Computed values

Q: What does PET-OMAD-S (machine-learned potential) give for the InScYN3 (010) surface (Imm2) (9.5 Å film)?
A: The specific surface energy is 0.97 J m⁻².

Experiment gives Cd (phase not stated) a mean surface energy of 0.67 J/m² (573 K).
Q: What does DFT (PBEsol) give for the hcp Cd (0001) surface (5.6 Å film)?
A: The specific surface energy is 0.38 J m⁻².

Q: What does HSE06 hybrid DFT give for Fe replacing Ga (site 4 of 4) in Ga4Te3S (P1) (1 in 16)?
A: The net spin magnetisation per cell is 5 μB and the maximum spin magnetic moment on a single atom is 3.645 μB.

Q: What does r2SCAN meta-GGA give for the HfSiO4 (100) surface (P-421m) (6.7 Å film)?
A: The mean NN distance is 1.694 Å, the slab thickness d between the centres of the outermost atoms is 6.736 Å and the shortest interatomic distance is 1.590 Å.

Q: What does DFT (PBE) give for the MnCaSi (100) surface (P4/nmm) (9.8 Å film)?
A: The electron work function is 3.41 eV.

Q: What does DFT (PBE) give for Mn replacing Zn (site 1 of 2) in Zn3MgO4 (Amm2) (1 in 12)?
A: The substitution energy is 0.24 eV.

Task: estimate the DFT (PBEsol) result for the PdLi2O2 (010) surface (Immm) (7.6 Å film) (remark: doubtful: it includes the strain energy of another functional's geometry).
Answer: specific surface energy 0.69 J m⁻²

Q: What does DFT (PBEsol) give for the AgLi (10-10) surface (P63/mmc) (7.6 Å film)?
A: The average DOS within approximately ±0.2 eV of the Fermi level is 0.313 states/eV per atom.

Q: What does DFT (PBEsol) give for the Sn2CuCoNb2 (11-20) surface (P3m1) (4.3 Å film)?
A: The specific surface energy is 1.45 J m⁻².

Q: What does rVV10 give for the NiCo2VSi2 (100) surface (Pmn21) (5.4 Å film)?
A: The electron work function is 4.91 eV.

Q: What does DFT (PBEsol) give for Cu replacing Li (next to 2 Fe, 4 Li and 4 N) in FeLi3N2 (C2/c) (1 in 12) (remark: doubtful: it includes the strain energy of another functional's geometry)?
A: The substitution energy is 1.87 eV.

Task: estimate the DFT (PBEsol) result for Cd replacing Li (site 4 of 6) in MgLi11 (P-6m2) (1 in 44).
Answer: substitution energy -0.61 eV

Q: What does DFT (PBE) give for Nb4Ta4SiCN4 (C222)?
A: The average DOS within approximately ±0.4 eV of the Fermi level is 0.425 states/eV per atom.

Q: What does DFT-LDA give for Sb substituting for S (site 3 of 3) in TiMoS3Se (P3m1) (1 in 12)?
A: The average DOS within approximately ±0.4 eV of the Fermi level is 0.341 states/eV per atom.

When bulk GaInO3 (β-Ga2O3 type, C2/m) is measured, the band gap is 3.3 eV (approximate).
Q: What does r2SCANh give for the beta-GaInO3 (100) surface (19.1 Å film)?
A: The computed band gap Eg is 3.25 eV.

Q: What does DFT (PBE) give for a two-dimensional (2D) nanosheet of Ga2AlIn3S3Se3 (remark: doubtful)?
A: The electron affinity χ is 4.16 eV.

Task: estimate the revPBE+D3(BJ) result for the Sr2CN2Cl2 (010) surface (C2/m) (4.2 Å film) (remark: doubtful: it includes the strain energy of another functional's geometry).
Answer: specific surface energy 0.54 J m⁻²

Q: What does DFT-LDA give for the hexagonal NiTe (10-10) surface (6.9 Å film) (remark: doubtful: it includes the strain energy of another functional's geometry)?
A: The specific surface energy is 0.75 J m⁻².

Task: estimate the DFT (PBEsol) result for hcp Ag (P63/mmc).
Answer: average DOS within approximately ±0.2 eV of the Fermi level 0.282 states/eV per atom and Fermi velocity averaged over the Fermi surface 13.31 10⁵ m/s

Q: What does DFT (PBEsol) give for AlGaO3 (R32)?
A: The cell volume per atom is 9.1 Å3/atom.

Q: What does DFT-LDA give for the ZrSiC2 (11-20) surface (R3m) (9.9 Å film)?
A: The computed band gap Eg is 0.72 eV.

Task: estimate the DFT (PBE) result for the BiFeI (100) surface (Pmn21) (9.3 Å film).
Answer: specific surface energy 0.36 J m⁻²

Task: estimate the HSE06@PBE result for Zn2HgCd2S5 (Cm).
Answer: computed largest energy gap near the Fermi level 1.552 eV and computed energy gap between occupied and unoccupied states 1.552 eV

Task: estimate the rigid-ion Morse (force field) result for Al4GeO8 (C2/m).
Answer: B0 201 GPa